Pd2Zn3 (P-3m1) was studied in PBEsol, where its mean density of states in a window of roughly ±0.2 eV centred on EF equals 0.370 states/eV per atom.